DFT results

Task: estimate the DFT (r2SCAN) result for MgPt₄PdSb (space group P4/mmm, no. 123).
Answer: formation energy -0.5 eV/atom